[r²SCAN+rVV10] monoclinic (P21/c) ZrO2 with Ce on 12.5% of the cation sites, clamped to the polar phase's (001) plane at +2% biaxial strain, in its own lowest orientation, one quasi-random Zr28Ce4O64 cell: effective coordination number of Ce = 6.6, mean bond length of Ce = 2.258 Å, effective coordination number of Zr = 6.6, mean bond length of Zr = 2.145 Å, effective coordination number of O = 3.4, mean bond length of O = 2.159 Å
[r²SCAN+rVV10] polar orthorhombic (Pca21) Hf0.5Zr0.5O2 with Ce on 12.5% of the cation sites, (111) film, 0% biaxial strain, one Hf14Zr14Ce4O64 SQS: effective coordination number of Ce = 6.8, mean bond length of Ce = 2.271 Å, effective coordination number of Hf = 6.8, mean bond length of Hf = 2.138 Å, effective coordination number of Zr = 6.7, mean bond length of Zr = 2.149 Å